an interstitial N2 molecule in amorphous In-Ga-Zn oxide (In:Ga:Zn = 2:3:1), Fermi level at the conduction band minimum, against N2 gas
functional: r2SCAN meta-GGA
remark: a learned potential made the glass; not checked against measurements; without dispersion
SD of E_f over sites next to voids (q = 0): 0.43 eV

one added water molecule (whole or as two hydroxyls) in amorphous Ga-Zn oxide (Ga:Zn = 1:5), Fermi level at the conduction band minimum, against water vapour
functional: HISS
remark: a learned potential made the glass; not checked against measurements, and a related check on crystals missed; without dispersion
standard deviation over sites beside voids of the formation energy (charge 0, as two hydroxyls): 0.36 eV
standard deviation over sites beside voids of the formation energy (charge 0, as a whole molecule): 0.28 eV

N2_i molecule in a-In-Ga-Zn-O at an In:Ga:Zn atomic ratio of 1:3:2, electron chemical potential at the CBM, N2 gas reservoir
functional: DD-PBE0
remark: a learned potential made the glass; not checked against measurements; without dispersion
SD of E_f over sites next to voids (q = 0): 0.32 eV

interstitial H2 in amorphous In-Zn-O (In:Zn = 5:1), electron chemical potential at the CBM, H2 gas reservoir
functional: HSE06 hybrid DFT
remark: a learned potential made the glass; not checked against measurements
standard deviation in the energy of formation of non-dissociated H2 across sites adjoining voids (net charge 0): 0.13 eV

interstitial H2 in amorphous Ga-Zn-O (Ga:Zn = 2:1), electron chemical potential at the CBM, H2 gas reservoir
functional: r2SCAN meta-GGA
remark: a learned potential made the glass; not checked against measurements
standard deviation in the energy of formation of non-dissociated H2 across sites adjoining voids (net charge 0): 0.09 eV

interstitial N2 in amorphous In-Zn-O (In:Zn = 1:1), electron chemical potential at the CBM, N2 gas reservoir
functional: HSE06 hybrid DFT
remark: a learned potential made the glass; not checked against measurements; without dispersion
SD of E_f over sites next to voids (q = 0): 0.56 eV

molecular H2 at an interstitial site in a-InGaZnO4 generated with a cooling rate of 3 K/ps, electron chemical potential at the CBM, H2 gas reservoir
functional: HSE06 (relaxed in HSE06)
remark: a learned potential made the glass; not checked against measurements
standard deviation in the energy of formation of non-dissociated H2 across sites adjoining voids (net charge 0): 0.05 eV

an interstitial N2 molecule in amorphous In-Ga-Zn oxide (In:Ga:Zn = 2:2:1), Fermi level at the conduction band minimum, against N2 gas
functional: HISS
remark: a learned potential made the glass; not checked against measurements; without dispersion
SD of E_f over sites next to voids (q = 0): 0.56 eV

H2_i molecule in a-In-Ga-Zn-O at an In:Ga:Zn atomic ratio of 3:1:2, electron chemical potential at the CBM, H2 gas reservoir
functional: HISS
remark: a learned potential made the glass; not checked against measurements
standard deviation in the energy of formation of non-dissociated H2 across sites adjoining voids (net charge 0): 0.15 eV

H2_i molecule in a-In-Ga-Zn-O at an In:Ga:Zn atomic ratio of 5:1:3, electron chemical potential at the CBM, H2 gas reservoir
functional: r2SCAN meta-GGA
remark: a learned potential made the glass; not checked against measurements
standard deviation in the energy of formation of non-dissociated H2 across sites adjoining voids (net charge 0): 0.15 eV

interstitial N2 in amorphous In-Ga-O (In:Ga = 1:1), electron chemical potential at the CBM, N2 gas reservoir
functional: DD-PBE0
remark: a learned potential made the glass; not checked against measurements; without dispersion
SD of E_f over sites next to voids (q = 0): 0.51 eV

H2_i molecule in a-In-Ga-Zn-O at an In:Ga:Zn atomic ratio of 5:1:6, electron chemical potential at the CBM, H2 gas reservoir
functional: DD-PBE0
remark: a learned potential made the glass; not checked against measurements
standard deviation in the energy of formation of non-dissociated H2 across sites adjoining voids (net charge 0): 0.13 eV

interstitial H2 in amorphous In-Zn-O (In:Zn = 1:5), electron chemical potential at the CBM, H2 gas reservoir
functional: DD-PBE0
remark: a learned potential made the glass; not checked against measurements
standard deviation in the energy of formation of non-dissociated H2 across sites adjoining voids (net charge 0): 0.05 eV

N2_i molecule in a-In-Ga-Zn-O at an In:Ga:Zn atomic ratio of 1:1:2, electron chemical potential at the CBM, N2 gas reservoir
functional: r2SCAN meta-GGA
remark: a learned potential made the glass; not checked against measurements; without dispersion
SD of E_f over sites next to voids (q = 0): 0.46 eV

interstitial H2 in amorphous In-Ga-O (In:Ga = 1:2), electron chemical potential at the CBM, H2 gas reservoir
functional: DD-PBE0
remark: a learned potential made the glass; not checked against measurements
standard deviation in the energy of formation of non-dissociated H2 across sites adjoining voids (net charge 0): 0.11 eV

interstitial H2O (molecular or as 2 OH) in a-In-Ga-Zn-O with In:Ga:Zn = 3:1:1, Fermi level at the conduction band minimum, against water vapour
functional: HSE06 hybrid DFT
remark: a learned potential made the glass; not checked against measurements, and a related check on crystals missed; without dispersion
standard deviation over sites beside voids of the formation energy (charge 0, as two hydroxyls): 0.25 eV
standard deviation over sites beside voids of the formation energy (charge 0, as a whole molecule): 0.28 eV

interstitial H2O (molecular or as 2 OH) in a-In-Ga-Zn-O with In:Ga:Zn = 4:1:1, Fermi level at the conduction band minimum, against water vapour
functional: HSE06 (relaxed in HSE06)
remark: a learned potential made the glass; not checked against measurements, and a related check on crystals missed; without dispersion
standard deviation over sites beside voids of the formation energy (charge 0, as two hydroxyls): 0.43 eV
standard deviation over sites beside voids of the formation energy (charge 0, as a whole molecule): 0.28 eV

interstitial H2 in amorphous In-Zn-O (In:Zn = 1:3), electron chemical potential at the CBM, H2 gas reservoir
functional: HSE06 hybrid DFT
remark: a learned potential made the glass; not checked against measurements
standard deviation in the energy of formation of non-dissociated H2 across sites adjoining voids (net charge 0): 0.24 eV

O2_i molecule in a-In-Ga-Zn-O at an In:Ga:Zn atomic ratio of 1:3:6, electron chemical potential at the CBM, O2 gas reservoir
functional: HSE06 (relaxed in HSE06)
remark: a learned potential made the glass; not checked against measurements, and a related check on crystals missed; without dispersion
SD of E_f over sites next to voids (q = 0): 0.41 eV
SD of E_f over sites next to voids (q = -1): 0.26 eV
SD of E_f over sites next to voids (q = -2): 0.44 eV

N2_i molecule in a-In-Ga-Zn-O at an In:Ga:Zn atomic ratio of 1:4:1, electron chemical potential at the CBM, N2 gas reservoir
functional: DD-PBE0
remark: a learned potential made the glass; not checked against measurements; without dispersion
SD of E_f over sites next to voids (q = 0): 0.49 eV

interstitial N2 in amorphous In-Zn-O (In:Zn = 1:2), electron chemical potential at the CBM, N2 gas reservoir
functional: DD-PBE0
remark: a learned potential made the glass; not checked against measurements; without dispersion
SD of E_f over sites next to voids (q = 0): 0.49 eV

interstitial H2O (molecular or as 2 OH) in a-In-Ga-Zn-O with In:Ga:Zn = 10:1:1, Fermi level at the conduction band minimum, against water vapour
functional: r2SCAN meta-GGA
remark: a learned potential made the glass; not checked against measurements, and a related check on crystals missed; without dispersion
standard deviation over sites beside voids of the formation energy (charge 0, as two hydroxyls): 0.17 eV
standard deviation over sites beside voids of the formation energy (charge 0, as a whole molecule): 0.44 eV

interstitial O2 molecule in In2O3 (amorphous), electron chemical potential at the CBM, O2 gas reservoir
functional: r2SCAN meta-GGA
remark: a learned potential made the glass; not checked against measurements, and a related check on crystals missed; without dispersion
SD of E_f over sites next to voids (q = 0): 0.24 eV
SD of E_f over sites next to voids (q = -1): 0.36 eV
SD of E_f over sites next to voids (q = -2): 0.38 eV

H2_i molecule in a-In-Ga-Zn-O at an In:Ga:Zn atomic ratio of 2:1:2, electron chemical potential at the CBM, H2 gas reservoir
functional: HSE06 hybrid DFT
remark: a learned potential made the glass; not checked against measurements
standard deviation in the energy of formation of non-dissociated H2 across sites adjoining voids (net charge 0): 0.12 eV